Simulation summary

DFT-r2SCAN gives Ba9 O27 Te1 Zr8 in Cm, no. 8 an electronic permittivity by r2SCAN of 4.60.